Calculated properties

clean Cu(100), ordered monolayer of the phosphonic acid C6H6F9O3P (R-PO(OH)2 → RPO3H* + ½ H2, R = 1H,1H,2H,2H-perfluorohexyl), 1-molecule cell, 2.63 molecules/nm²
functional: r2SCAN+rVV10 on rev-vdW-DF2 geometries
remark: not checked against measurements
SAM formation energy per molecule vs the unfunctionalized surface and gas-phase precursor (negative if exothermic): -2.34 eV
Φ_bare: 4.67 eV

O-covered Mo(110) (2×1, 0.5 ML, threefold hollows), band of the up-and-down vibration of H bonded to three Mo (mixed with the in-plane vibration of H bonded to three Mo; one mode per cell) at the reacting site after the step H2S → SH* + H* (H2S dissociates at a bond to H), in-plane cell area of 1.1 nm²
functional: r2SCAN+rVV10
remark: the product may have lower forms
weight of the assigned motion in the band: 56 %

reaction Rh(hfac)(CO)2* + H* → Rh(CO)2* + Hhfac* on Rh(211), Hhfac: hexafluoroacetylacetone (enol), hfac: hexafluoroacetylacetonate
functional: optB88-vdW//rev-vdW-DF2
remark: the same calculation in rev-vdW-DF2 missed its lab check; only an estimate, as no saddle converged
activation energy E_a (reference: reactants adsorbed separately): 1.00 eV

polar orthorhombic (Pca21) Hf0.25Zr0.75O2 with Y on 6.25% of the cation sites and compensating vacancies on 1.56% of the O sites, stress-free, one quasi-random Zr23Hf7Y2O63 cell, uniform polarization reversal through the tetragonal structure
functional: HSE06 on r2SCAN+rVV10 geometries
calculated band-gap energy (at the transition state): 5.27 eV

InGaZnO4 (amorphous), reaction Ga-O + H2O → Ga-OH + H-O of one molecule with one Ga-O bond, for cleavage of an individual 1.91 Å Ga–O bond chosen for a low-lying transition state, target Ga bearing 5 O, departing O shared by 2 Ga and 1 In at 104° and 105° to that bond
functional: rev-vdW-DF2 on r2SCAN+rVV10 geometries
remark: not checked against measurements; a learned potential made the glass; other bonds change too; the search is unsure in glasses with a metal
insertion energy of the intact molecule from the gas phase to a site beside the bond in the empty glass: -0.99 eV

reaction Ru(C6H6)(chd)* → Ru(cyclo[CH2CHCHCHCHCH])(C6H6)* + H* on Al-terminated RuAl(100) precovered with 22.3 Ru per nm², 1.61 nm² cell, chd: 1,3-cyclohexadiene
functional: optB88-vdW//rev-vdW-DF2
remark: the same calculation in rev-vdW-DF2 missed its lab check on clean surfaces' barriers; the surface itself rearranges; an adsorbate's ring lies on the surface, and has nearly left its metal; it may split as it lands; the barrier may be far too high, as the path may not begin at the reactant's lowest pose; the saddle has no imaginary mode on a rigid slab; the program warned about an electronic state; the search may have missed a lower arrangement of the layer; DFT didn't follow the whole path
activation energy from the adsorbed reactant: 1.44 eV

reaction Ir(EtCp)(chd)* → Ir(cyclo[CH2CHCHCHCHCH])(EtCp)* + H* on Ir(211) precovered with 7.7 O per nm², 1.82 nm² cell, chd: 1,3-cyclohexadiene
functional: RPBE//rev-vdW-DF2
remark: an adsorbate's ring lies on the surface, and has nearly left its metal; a lower path may have been missed; the reactant is unbound in this method, so this means little
activation energy from the adsorbed reactant: 0.19 eV

one O atom on free-standing graphene with a four-atom hole (one C and its three neighbours) whose 6 rim atoms each carry one H
functional: transition-state theory on RPBE-D3(0) on r2SCAN+rVV10 geometries
remark: not checked against measurements; only between two bound sites, not for getting free; rough, by a factor of ten or more; no tunnelling
log10 of the jump frequency in s⁻¹ from the landing site over the through-membrane barrier at 25 °C: -31.8
log10 of the jump frequency in s⁻¹ from the landing site over the through-membrane barrier at 400 °C: -6.6

gaseous Mo(C6H6)2, name: bis(benzene)molybdenum
functional: binary-encounter-Bethe (BEB) theory on G0W0 levels//ωB97X-D3(BJ)
remark: not checked against measurements
⟨σ_ion v⟩ for Maxwellian electrons at kT_e = 2 eV: 6e-15 m³/s
⟨σ_ion v⟩ for Maxwellian electrons at kT_e = 3 eV: 2.4e-14 m³/s
⟨σ_ion v⟩ for Maxwellian electrons at kT_e = 5 eV: 9.5e-14 m³/s
⟨σ_ion v⟩ for Maxwellian electrons at kT_e = 10 eV: 3.5e-13 m³/s

C (space group Fd-3m), Al on C's site next to Mg on C's site, charge 0, spin 1/2, about Cs symmetry, nucleus: Mg with 9 C at 1.82 to 2.09 Å and 1 Al at 2.16 Å, part of the defect, 3.59 Å from the atom with the most spin
functional: r2SCAN on HSE06 geometries
remark: the isotropic part lacks core polarization
²⁵Mg Fermi contact term a_iso: 0.81 MHz
²⁵Mg axial hyperfine parameter b (A∥ = a + 2b): -0.75 MHz

diamond cubic Si (space group Fd-3m), Pt on Si's site next to Sn on Si's site, charge -1, spin 1/2, about C1 symmetry, nucleus: Si with 4 Si at 2.35 to 2.37 Å, 3.86 Å from the atom with the most spin
functional: HSE06
remark: sensitive to the k-mesh
spin-up minus spin-down electron count in the atom's Voronoi cell: 0.039 electrons
s-projected spin magnetization within the atom's PAW sphere: 0.003 electrons
spin-up minus spin-down p occupation in the atom's PAW sphere: 0.007 electrons
atomic d spin population ρ_d (PAW sphere): 0.004 electrons

w-aluminum nitride, technetium-on-aluminum substitution, charge +2, spin 1, about C3v symmetry, nucleus: Al with 4 N at 1.86 to 1.96 Å, 3.18 Å from the atom with the most spin, mean of 6 alike
functional: PBEsol on HSE06 geometries
quadrupole coupling constant C_Q(²⁷Al): 7.79 MHz
spin-up minus spin-down electron count in the atom's Voronoi cell: 0.011 electrons

cubic scandium oxide (space group #206), scandium monovacancy, Sc site with O coordination number 6 and average bond distance 2.12 Å, supercell moment 0 μB for charge +1, 1 μB for charge 0
functional: HSE06
remark: the spin is unsure; may be a broken-symmetry spin state
ΔQ (+1/0): 2.02 amu^½ Å
maximum atomic displacement between charge states +1 and 0: 0.17 Å

initially uncovered monoclinic-phase WO3 (001) facet following adsorption of 2.8 HCl per square nanometre, surface area of 1.08 nm² per cell
functional: r2SCAN+rVV10
avg. Bader partial charge prior to modification, surface O binding 1 added H: -0.80 e
post-modification mean Bader charge of surface O bound to 1 added H: -1.08 e

baddeleyite-type hafnium oxide, complex formed by a scandium-on-hafnium substitution and a nitrogen-on-oxygen substitution, charge +1, spin 1/2, on the O site with 3 Hf at a mean 2.08 Å, about C1 symmetry, nucleus: Hf with 6 O at 2.05 to 2.24 Å and 1 N at 2.22 Å, 2.22 Å from the atom with the most spin
functional: DD-PBE0 on HSE06 geometries
remark: the isotropic part lacks core polarization
A_iso(¹⁷⁷Hf): -18.4 MHz
dipolar ¹⁷⁷Hf hyperfine coupling constant T (A∥ = a_iso + 2T): -0.93 MHz

gas-phase abstraction Ru(cymene)(tmm) + F → Ru(cyclo[C(C(CH3)2)CHCHC(CH3)CHCH])(tmm) + HF, cymene: p-cymene, tmm: trimethylenemethane
functional: PW6B95-D3(BJ)//ωB97X-D3(BJ)
remark: the same calculation in ωB97M-V missed its lab check on transition metals' reaction enthalpies
enthalpy change from reactants to products at 298 K: -204.7 kJ mol⁻¹

CuAu-type InGaAs2, complex formed by an indium monovacancy and a silicon-on-gallium substitution, In and Ga in alternate (001) planes (the real alloy is mostly random), charge 0, C1 symmetry, local vibrational mode: the 2nd highest of 3
functional: r2SCAN
fractional contribution of the defect's silicon atom to the kinetic energy of the mode: 0.82
kinetic energy distribution (KED) fraction for the more strongly contributing of 2 As atoms located 2.42 Å from the defect Si: 0.09
mode kinetic energy fraction on As at 2.42 Å from the defect Si atom (lower value of 2 such neighbors): 0.05
vibration angle of the defect's Si atom with respect to the c-axis: 38 degrees

Si40C44H60 model of a-SiC:H at 42 at% H, reaction Si-CH3 + CH3OH → Si-OCH3 + CH4 of one molecule with one Si-CH3 bond, a single representative Si–C bond, 1.86 Å, whose attacked Si has 4 C nearest neighbours and whose leaving C has 3 H and 1 Si at angles of 107°, 113° and 114° to it, with the molecule next to the bond prior to reaction
functional: r2SCAN+rVV10
remark: the glass is a bond-switching model
Bader effective charge of the Si being attacked: 2.74 e
Bader charge of the leaving carbon: -0.73 e
Bader charge of the oxygen from the molecule: -1.16 e
net Bader charge on the transferring H: 0.59 e

reconstructed F-terminated a-SiO2 surface, one impact of a neutral 5 eV O atom, at the instant of maximum force on the projectile, normal incidence onto a 0 K slab, aimed 0.1 Å from the highest Si, flight line 0.89 Å from F (0.8 Å above the top) and 0.10 Å from Si (0.4 Å below the top)
functional: r2SCAN
remark: not checked against measurements; one trajectory, not a mean; a learned potential made the glass
E_pot relative to the resting slab plus the isolated projectile: 1.76 eV

adsorbed NH2 on Al/Cu-terminated η2-CuAl(001), axes b < c < a, in-plane cell area 1.23 nm²
functional: optB88-vdW//rev-vdW-DF2
remark: not checked against measurements
adlayer formation energy per adsorbate at 0.8/nm², with gaseous NH3 and H2 as reference states: -1.37 eV

amorphous In-Ga-Zn-O (In:Ga:Zn = 3:2:1), Ga atom (bonded to 4 O; 3.07 Å from the defect) at an O vacancy holding one H (charge +1; as H on metal; the missing O was bonded to 2 In and 1 Ga; nearest metals In at 1.9 Å, In at 2.1 Å, Ga at 2.7 Å, Ga at 3.1 Å and Ga at 3.4 Å)
functional: LAK on r2SCAN geometries
remark: such values missed their lab check; a learned potential made the glass
⁷¹Ga quadrupolar coupling constant C_Q: -21.4 MHz

vanadium (space group #229), chlorine in an interstitial position, lowest-energy site, Cl coordinated by 6 V, Cl from HCl with H2 released
functional: RPBE on rescaled r2SCAN geometries
remark: not checked against measurements; run without spin, though r2SCAN would give the crystal moments
solution energy without ZPE correction: 2.35 eV
heat of solution with the ZPE correction calculated in r2SCAN: 2.38 eV

rutile SnO2 (space group P42/mnm), Ni on Sn's site, in its lowest form at each charge
functional: HSE06
remark: not checked against measurements
relaxation volume (charge state -2, electron reservoir at the VBM): 1.3 Å³
relaxation volume in charge state -2 with the Fermi level at the conduction band minimum: -16.4 Å³

amorphous SiOₓ with x = 1.75 (modelled as Si40O70), reaction Si-O + HCl → Si-Cl + H-O of one molecule with one Si-O bond, at one 1.65 Å bond picked for a low transition state, with the attacked Si bonded to 3 O and 1 Si, and the leaving O to 2 Si at an angle of 135° to the bond
functional: r2SCAN+rVV10
remark: this method missed its lab check on reaction energies; the glass is a bond-switching model
Gibbs free energy of reaction at 25 °C with each gas at 1 bar: 0.33 eV
Gibbs free energy of reaction at 400 °C with each gas at 1 bar: 0.90 eV
Gibbs free energy of reaction at 900 °C with each gas at 1 bar: 1.63 eV